Calculated properties

B20 NiSi (P213), As substituting for Si, 1 in 16 / GGA-PBE (remark: doubtful: the average over energy may be far from the value at the Fermi level itself, and can even change the other way) / D(E) averaged from about 0.4 eV below to about 0.4 eV above EF: 0.385 states/eV per atom